Computed values

NbMo2Se2Te4 in P-6m2 by r2SCAN+rVV10 -> ΔH_f -0.52 eV per atom
PtCd3 in P4/mmm by PET-OMAD-S (machine-learned potential) -> softest optical mode frequency at q = 0 (negative if unstable) 52.26 cm^-1
Ni5Sn in Cmmm by MACE-MPA-0 (machine-learned potential) (remark: without LO-TO splitting) -> highest-frequency Γ mode without LO–TO splitting 245 cm^-1
Cu5ZnSe in P4/mmm by r2SCAN -> ΔH_f -0.02 eV per atom